Simulation summary

B2GP-PLYP-D3(BJ)//ωB97X-D3(BJ) predicts that dissociative electron attachment to gas-phase POBr3 yielding PBr3⁻ + O (remark: not checked against measurements) has a thermochemical reaction threshold ΔE(0 K) of 3.37 eV.
PBE0-D3(BJ)//ωB97X-D3(BJ) predicts that the gas-phase ion-pair formation e⁻ + Ta(OEt)4 → Ta(OEt)3⁺ + OEt⁻ + e⁻ (remark: not checked against measurements) has a thermochemical reaction threshold ΔE(0 K) of 7.72 eV.
r2SCAN-D4//ωB97X-D3(BJ) gives the gas-phase dissociative electron attachment e⁻ + SiMe3(NCO) → SiMe3⁻ + NCO (remark: not checked against measurements) a thermochemical reaction threshold ΔE(0 K) of 4.46 eV.
r2SCAN-D4//ωB97X-D3(BJ) predicts that the gas-phase dissociative electron attachment e⁻ + Ga(O2CH)3 → Ga(O2CH)2⁻ (rearranged) + O2CH (remark: not checked against measurements) has a thermochemical reaction threshold ΔE(0 K) of 1.80 eV.
PBE0-D3(BJ)//ωB97X-D3(BJ) gives the process e⁻ + GeF4(NH3) → GeF4⁻ + NH3 (DEA, gas phase) (remark: not checked against measurements) a thermochemical reaction threshold ΔE(0 K) of -0.77 eV.
CCSD(T)//ωB97X-D3(BJ) gives the gas-phase dissociative ionization e⁻ + AlMe(OSiH3) → Al(OSiH3) + CH3⁺ + 2 e⁻ (remark: not checked against measurements) a thermochemical reaction threshold ΔE(0 K) of 11.14 eV.
r2SCAN-D4//ωB97X-D3(BJ) predicts that e + Ti(OH)4 → OH + Ti(OH)3+ + 2e (dissociative ionization, gas phase) (remark: not checked against measurements) has a thermochemical reaction threshold ΔE(0 K) of 11.79 eV.
r2SCAN-D4//ωB97X-D3(BJ) gives dissociative electron capture by SnS yielding Sn⁻ + S in the gas phase (remark: not checked against measurements) a thermochemical reaction threshold ΔE(0 K) of 3.56 eV.
r2SCAN-D4//ωB97X-D3(BJ) predicts that the gas-phase dissociative electron attachment e⁻ + Zr(NH2)(NMe2)2 → Zr(NMe2)2 + NH2⁻ (remark: not checked against measurements; a ground state's spin is unsure) has a thermochemical reaction threshold ΔE(0 K) of 3.78 eV.
r2SCAN-D4//ωB97X-D3(BJ) gives the reaction WH2Cl3(g) + e⁻ → WHCl3⁺(g) + H(g) + 2e⁻ (remark: not checked against measurements; a structure keeps a stray imaginary mode) a thermochemical reaction threshold ΔE(0 K) of 10.31 eV.
CCSD(T)//ωB97X-D3(BJ) predicts that the gas-phase dissociative ionization e⁻ + TaH2F → TaHF⁺ + H + 2 e⁻ (remark: not checked against measurements) has a thermochemical reaction threshold ΔE(0 K) of 10.86 eV.
CCSD(T)//ωB97X-D3(BJ) gives the gas-phase dissociative electron attachment e⁻ + MeCN → CMe⁻ + N (parent molecule: acetonitrile) (remark: not checked against measurements) a thermochemical reaction threshold ΔE(0 K) of 8.63 eV.